DFT results

Compound	Space group	Theory	m$_e$* [mₑ]
SnSi3O8	P3	r²SCAN	0.75